First-principles data

| Crystal | Space group | Case | Theory | Remark | Result |
|---|---|---|---|---|---|
| O-site N dopant in amorphous InGaZnO (In/Ga/Zn = 1/4/1) | - | mean over sites | DD-PBE0 | a learned potential made the glass; not checked against measurements, and a related check on crystals missed | O-vacancy filling reaction energy vs. ½N2 (q_empty = 0, q_filled = -1, EF at CBM, favorable below zero) -0.74 eV; O-vacancy filling reaction energy vs. ½N2 (q_empty = +2, q_filled = -1, EF at CBM, favorable below zero) -2.23 eV |
| wurtzite ZnO | P63mc | N on O's site, charge +2, spin 1/2, about Cs symmetry, nucleus: Zn with 4 O at 1.97 to 1.99 Å, 5.01 Å from the atom with the most spin, mean of 2 alike | HSE06 | this charge is never the stable one; the isotropic part lacks core polarization | ⁶⁷Zn HFC tensor eigenvalue of least magnitude 0.74 MHz; principal component of A(⁶⁷Zn) with the second-largest absolute value 0.85 MHz; zinc-67 hyperfine interaction along the principal axis of strongest coupling 1.28 MHz |
| atomic Br adsorbed on bare NiSi(010), in the setting Pnma, whose b is the shortest axis | - | coverage 0.89 per nm² | vdW-DF2 | not checked against measurements; the thin slab distorts; the surface is metastable, as it has a lower form | adsorption energy, negative when adsorption is favourable -2.77 eV; Ead referenced to 0.5 Br2 -1.72 eV |
| bare TiN(100) versus amorphous Si3N4 with 4.3 NH2 and 4.3 NH per nm² | - | initial uptake of (2,4-dimethylpentadienyl)(ethylcyclopentadienyl)ruthenium after the inhibitor bis(dimethylamino)dimethylsilane (100 Pa; a full layer wherever it stays), precursor at 10 Pa | transition-state theory on rev-vdW-DF2//r²SCAN+rVV10 (no better than guessing on published processes) | this method missed its lab check on sticking probabilities; first steps on ideal surfaces, not a film's selectivity; one patch of a glass that a learned potential made; the limits are for a further step that takes 1 s or no time; the slab has a lower form; this approach missed its lab check on selectivity; uptake on Si3N4 may be too low; uptake on TiN(100) may be too low | lower bound on log₁₀(r_TiN(100)/r_Si3N4) at 150 °C 0.1; lower bound on log₁₀(r_TiN(100)/r_Si3N4) at 250 °C 3.3; lower bound on log₁₀(r_TiN(100)/r_Si3N4) at 350 °C 1.1; upper limit of the base-10 logarithm of the uptake rate on TiN(100) relative to Si3N4 at 150 °C 10.7; upper limit of the base-10 logarithm of the uptake rate on TiN(100) relative to Si3N4 at 250 °C 7.4; upper limit of the base-10 logarithm of the uptake rate on TiN(100) relative to Si3N4 at 350 °C 5.2 |